Crystal	Symmetry	Method	Crystal density [g/cc]	Average nearest-neighbor distance [Å]	Unit cell dimension a [Å]	Average Ge-site bond length (8 nearest neighbors) [Å]
LiZrIrGe	F-43m	r²SCAN	9.879	2.706	6.249	2.706